Computed values

Within PBEsol+DMFT, Fe5Si7 (space group I4mm) (-1% biaxial strain in the (001) plane) is found to have a long-time d-shell moment in the paramagnet (maximum over sites) of 0.366 μ_B, a maximum equal-time d-shell moment of 1.666 μ_B and a ratio of the quasiparticle effective mass to the band mass of 1.448. Within PBEsol+DMFT, In₂CoNiBi₂ (space group R3m) is found to have a long-time d-shell moment in the paramagnet (maximum over sites) of 0.228 μ_B, a maximum equal-time d-shell moment of 1.389 μ_B and a ratio of the quasiparticle effective mass to the band mass of 1.306.